Computed values

When PrRhGe3 (I4mm) is calculated with r2SCAN meta-GGA, the density is 7.82 g cm⁻³, the formation energy ΔE_cp relative to the most competing phases is -19 meV/atom and the D(E_F) is 0.29 per eV per atom.
When CaYPd6 (P4/mmm) is calculated with r2SCAN meta-GGA, the density is 9.28 g cm⁻³, the formation energy ΔE_cp relative to the most competing phases is 27 meV/atom, the crystal binding energy relative to isolated atoms is 4.55 eV per atom and the D(E_F) is 0.65 per eV per atom.
When La5Ni2Rh3 (Immm) is calculated with r2SCAN+rVV10, the density is 7.93 g cm⁻³, the formation energy ΔE_cp relative to the most competing phases is 36 meV/atom, the crystal binding energy relative to isolated atoms is 5.39 eV per atom and the D(E_F) is 0.51 per eV per atom.
When Ba3Ni2F14 (C2/m) is calculated with r2SCAN+U, the density is 4.83 g cm⁻³ and the formation energy ΔE_cp relative to the most competing phases is 10 meV/atom.
We ran r2SCAN+rVV10 on olivine-type Mg2GeSe4 and found that its density is 4.38 g cm⁻³, its formation energy ΔE_cp relative to the most competing phases is -21 meV/atom and its crystal binding energy relative to isolated atoms is 3.63 eV per atom.
We ran r2SCAN meta-GGA on DyCoSi3 (I4mm) and found that its density is 6.60 g cm⁻³, its formation energy ΔE_cp relative to the most competing phases is -4 meV/atom and its D(E_F) is 0.29 per eV per atom.
When MgSiI4 (P2/c) is calculated with r2SCAN+rVV10, the density is 4.52 g cm⁻³, the formation energy ΔE_cp relative to the most competing phases is 159 meV/atom and the crystal binding energy relative to isolated atoms is 2.70 eV per atom.
When Ta3BS (Cmcm) is calculated with r2SCAN+rVV10, the density is 13.32 g cm⁻³, the formation energy ΔE_cp relative to the most competing phases is 79 meV/atom, the crystal binding energy relative to isolated atoms is 7.62 eV per atom and the D(E_F) is 0.35 per eV per atom.